First-principles data

| crystal | case | functional | remark | result |
|---|---|---|---|---|
| Si(OH)3-SiH2F + HO2⁻ reaction in water (Si–Si bond oxidation, silicon cluster model) | with 3 extra water molecules treated explicitly, 1 mol L⁻¹ etchant, oxidation via a multistep mechanism | ωB97M-V/SMD//B3LYP-D4 | this method missed its lab check | electronic energy of the reactant complex relative to the isolated reactants -91.6 kJ/mol; relative electronic energy of TS1 (Si–O formation and H transfer, separated reactants set to zero) -71.0 kJ/mol; electronic energy of the intact-bond intermediate relative to the reactant asymptote -118.5 kJ/mol; electronic energy of the second transition state relative to the separated reactants (Si-O forms, Si-Si breaks, O-O breaks and 3 H transfers) -76.7 kJ/mol; relative electronic energy of the product complex (separated reactants set to zero) -694.8 kJ/mol |
| aqueous cleavage of the Si-As bond of SiH2(OH)-AsH2 (a cluster model of arsenic-doped silicon) by OH⁻ with N(CH3)4⁺ | 3 extra explicit H2O, [preassociated etchant] = 1 M, associative mechanism | ωB97M-V/SMD//B3LYP-D4 | this method missed its lab check | electronic energy of the reactant complex relative to the isolated reactants -77.8 kJ/mol; relative electronic energy of TS1 (Si–O formation and H transfer, separated reactants set to zero) -24.0 kJ/mol; electronic energy change from the separated reactants to the first intermediate (adduct) -74.3 kJ/mol; electronic energy ΔE of the second TS (rupture of the Si–As bond) measured from the separated reactants -75.8 kJ/mol; ΔE_elec of INT2 (bond broken, new group on the center) vs. separated reactants -107.4 kJ/mol; electronic energy of TS3 (H transfer) relative to the separated reactants -75.4 kJ/mol |
| the aqueous cleavage of the Sc-N bond of Sc(OH)2(H2O)-NHSc(OH)2(H2O) (a cluster model of ScN) by F⁻ | 3 further explicit waters, etchant at 1 mol/L, a path on which the metal first binds the new group | ωB97M-V/SMD//B3LYP-D4 | this method missed its lab check; includes the metal's uptake of water; the metal may hold too few waters; forms with a further bridge, which can be much lower, were left out | electronic energy of the reactant complex relative to the isolated reactants -154.3 kJ/mol; relative electronic energy of the product complex (separated reactants set to zero) -226.0 kJ/mol |
| reaction SiF3-OAl(OH)2(H2O) + HF + H3O⁺ (aqueous Si–O cleavage, Al silicate cluster model) | 3 extra explicit H2O, [preassociated etchant] = 1 M, associative mechanism | ωB97M-V/SMD//B3LYP-D4 | this method missed its lab check; includes the metal's uptake of water; the metal may hold too few waters; forms with a further bridge, which can be much lower, were left out | electronic energy of the reactant complex relative to the isolated reactants -152.4 kJ/mol; electronic energy of the first transition state (Si-F bond formation) relative to the separated reactants -138.3 kJ/mol; electronic energy change from the separated reactants to the first intermediate (adduct) -166.7 kJ/mol; electronic energy ΔE of the second TS (transfer of 2 H) measured from the separated reactants -117.3 kJ/mol; electronic energy of the second intermediate (adduct) relative to the isolated reactants -141.6 kJ/mol; electronic energy of the third transition state (formation of the Si–O bond) with respect to the isolated reactants -130.5 kJ/mol |
| Ti-N bond breaking by aqueous HF etchant on surface-oxidized Ti nitride (surface cluster model TiF3-NHTi(OH)3) | microsolvated by 3 extra waters, 1 mol/L etchant, metal binds the entering ligand first | ωB97M-V/SMD//B3LYP-D4 | this method missed its lab check; includes the metal's uptake of water; the metal may hold too few waters; forms with a further bridge, which can be much lower, were left out | electronic energy of the reactant complex relative to the isolated reactants -161.4 kJ/mol; relative electronic energy of TS1 (Ti–F formation and H transfer, separated reactants set to zero) -129.1 kJ/mol; electronic energy of the pre-cleavage intermediate bearing a new non-water ligand on the metal, referenced to the free reactants -200.9 kJ/mol; electronic energy ΔE of the second TS (rupture of the Ti–N bond) measured from the separated reactants -154.7 kJ/mol; relative electronic energy of the product complex (separated reactants set to zero) -244.3 kJ/mol |
| Sn-O bond-breaking step in wet etching of a tin-oxo resist by aqueous H3PO4 (cluster model Sn(CH3)(OH)2-OSn(OH)2CH3) | microsolvated by 3 extra waters, 1 mol/L etchant, metal binds the entering ligand first | ωB97M-V/SMD//B3LYP-D4 | this method missed its lab check; includes the metal's uptake of water; the metal may hold too few waters; forms with a further bridge, which can be much lower, were left out | electronic energy of the reactant complex relative to the isolated reactants -122.4 kJ/mol; electronic energy of the pre-cleavage intermediate bearing a new non-water ligand on the metal, referenced to the free reactants -137.1 kJ/mol; relative electronic energy of the product complex (separated reactants set to zero) -123.4 kJ/mol |
| oxidation of the Ge–H bond in the SiGe cluster model Ge(SiH3)2(OH)–H by HO2⁻ in water | single-step oxidation in 1 M etchant, 3 extra water molecules treated explicitly | ωB97M-V/SMD//B3LYP-D4 | this method missed its lab check | electronic energy of the reactant complex relative to the isolated reactants -30.2 kJ/mol; relative electronic energy of the product complex (separated reactants set to zero) -420.1 kJ/mol |
| the aqueous cleavage of the In-N bond of In(OH)2(H2O)-NHIn(OH)2(H2O) (a cluster model of InN) by F⁻ | 3 further explicit waters, etchant at 1 mol/L, a path on which the metal first binds the new group | ωB97M-V/SMD//B3LYP-D4 | this method missed its lab check; includes the metal's uptake of water; the metal may hold too few waters; forms with a further bridge, which can be much lower, were left out | electronic energy of the reactant complex relative to the isolated reactants -108.9 kJ/mol; electronic energy of the first transition state (In-F bond formation) relative to the separated reactants -83.3 kJ/mol; electronic energy ΔE of the second TS (rupture of the In–N bond) measured from the separated reactants -49.3 kJ/mol; relative electronic energy of the product complex (separated reactants set to zero) -110.4 kJ/mol |
| breaking of the Cd-S bond in a cluster model of CdS, Cd(OH)(H2O)2-SH, on reaction with HBr in the aqueous phase | microsolvated by 3 additional H2O, c(preassociated etchant) = 1 mol/L, entering ligand first adds to the metal center | ωB97M-V/SMD//B3LYP-D4 | this method missed its lab check; includes the metal's uptake of water; the metal may hold too few waters | electronic energy of the reactant complex relative to the isolated reactants -148.3 kJ/mol; electronic energy of the first transition state (Cd-Br bond formation) relative to the separated reactants -139.9 kJ/mol; electronic energy of the pre-cleavage intermediate bearing a new non-water ligand on the metal, referenced to the free reactants -169.9 kJ/mol; electronic energy ΔE of the second TS (rupture of the Cd–S bond) measured from the separated reactants -108.7 kJ/mol; relative electronic energy of the product complex (separated reactants set to zero) -109.0 kJ/mol |
| hydrolytic Si–Si scission of SiF3-Si(GeH3)3, a cluster model for SiGe, in water | extra explicit H2O: 3, medium: pure water, mechanism: associative | ωB97M-V/SMD//B3LYP-D4 | this method missed its lab check | electronic energy of the reactant complex relative to the isolated reactants -29.2 kJ/mol; relative electronic energy of TS1 (Si–O formation and H transfer, separated reactants set to zero) 4.9 kJ/mol; electronic energy change from the separated reactants to the first intermediate (adduct) -42.9 kJ/mol; electronic energy of TS2 (Si–Si bond cleavage) relative to separated reactants 25.1 kJ/mol; ΔE_elec of INT2 (bond broken, new group on the center) vs. separated reactants 17.0 kJ/mol; electronic energy of the third transition state (2 hydrogen transfers) with respect to the isolated reactants 18.0 kJ/mol |
| aqueous AlCl2(H2O)-OAl(OH)2(H2O) + HF + H3O⁺ reaction (Al–O cleavage, Al2O3 cluster model) | microsolvated by 3 additional H2O, c(preassociated etchant) = 1 mol/L, entering ligand first adds to the metal center | ωB97M-V/SMD//B3LYP-D4 | this method missed its lab check; includes the metal's uptake of water; the metal may hold too few waters; forms with a further bridge, which can be much lower, were left out | electronic energy of the reactant complex relative to the isolated reactants -172.6 kJ/mol; relative electronic energy of TS1 (Al–F formation and H transfer, separated reactants set to zero) -139.5 kJ/mol; electronic energy of the pre-cleavage intermediate bearing a new non-water ligand on the metal, referenced to the free reactants -204.7 kJ/mol; electronic energy ΔE of the second TS (rupture of the Al–O bond) measured from the separated reactants -156.5 kJ/mol; relative electronic energy of the product complex (separated reactants set to zero) -167.7 kJ/mol |
| hydrolytic cleavage of the silicon–nitrogen bond of the SiCN model compound Si(CH3)(NH2)2-NHSiH3 facilitated by aqueous NH3 | with 3 extra explicit water molecules and 1 M etchant, via an associative route | ωB97M-V/SMD//B3LYP-D4 | this method missed its lab check | electronic energy of the reactant complex relative to the isolated reactants -47.1 kJ/mol; relative electronic energy of TS1 (Si–O formation and H transfer, separated reactants set to zero) 8.5 kJ/mol; electronic energy change from the separated reactants to the first intermediate (adduct) -1.4 kJ/mol; second-step (H transfer) transition-state electronic energy relative to the reactants at infinite separation 4.7 kJ/mol; electronic energy of the second intermediate (adduct) relative to the isolated reactants -65.8 kJ/mol; electronic energy of TS3 (H transfer) relative to the separated reactants -20.2 kJ/mol |
| breaking of the Si-N bond by H2F3⁻(aq) in SiN_x modeled as the cluster Si(OH)F2-NHSiH3 | with 3 extra explicit water molecules and 1 M etchant, via an associative route | ωB97M-V/SMD//B3LYP-D4 | this method missed its lab check | electronic energy of the reactant complex relative to the isolated reactants -48.1 kJ/mol; electronic energy of the first transition state (Si-F bond formation) relative to the separated reactants -47.3 kJ/mol; electronic energy change from the separated reactants to the first intermediate (adduct) -75.0 kJ/mol; electronic energy ΔE of the second TS (transfer of 2 H) measured from the separated reactants -58.7 kJ/mol; electronic energy of the second intermediate (adduct) relative to the isolated reactants -98.2 kJ/mol; relative electronic energy of the product complex (separated reactants set to zero) -137.4 kJ/mol |
| aqueous Sn-O scission with OH⁻ as the etching species (Sn(OH)F2-OSn(OH)3 cluster for SnO2) | with 3 extra water molecules treated explicitly, 1 mol L⁻¹ etchant, via hydrolysis | ωB97M-V/SMD//B3LYP-D4 | this method missed its lab check; includes the metal's uptake of water; the metal may hold too few waters; forms with a further bridge, which can be much lower, were left out | electronic energy of the reactant complex relative to the isolated reactants -298.7 kJ/mol; transition-state electronic energy for Sn–O bond cleavage relative to separated reactants -247.0 kJ/mol; relative electronic energy of the product complex (separated reactants set to zero) -256.1 kJ/mol |
| Si-Ge oxidation in SiH(GeH3)(OH)-GeH3 (cluster model for SiGe) by peroxyethanoic acid with added HF, aqueous | extra explicit H2O: 3, etchant: 1 M and preassociated, oxidation: multistep | ωB97M-V/SMD//B3LYP-D4 | this method missed its lab check | electronic energy of the reactant complex relative to the isolated reactants -38.5 kJ/mol; relative electronic energy of TS1 (Si–O formation and H transfer, separated reactants set to zero) 9.5 kJ/mol; electronic energy of the intermediate adduct with respect to the isolated reactants 8.2 kJ/mol; electronic energy of the second transition state relative to the separated reactants (Ge-O forms, Si-Ge breaks, O-O breaks and 2 H transfers) 24.8 kJ/mol; relative electronic energy of the product complex (separated reactants set to zero) -504.8 kJ/mol |
| rupture of the Ti–O linkage of Ti(OH)3–OSi(OH)3 (a molecular model of titanium silicate) on reaction with HCl in water | microsolvated by 3 additional H2O, c(preassociated etchant) = 1 mol/L, entering ligand first adds to the metal center | ωB97M-V/SMD//B3LYP-D4 | this method missed its lab check; includes the metal's uptake of water; the metal may hold too few waters; forms with a further bridge, which can be much lower, were left out | electronic energy of the reactant complex relative to the isolated reactants -111.1 kJ/mol; electronic energy of the second intermediate (bond intact, new non-water ligand on the metal) relative to separated reactants -79.6 kJ/mol; relative electronic energy of the product complex (separated reactants set to zero) -82.9 kJ/mol |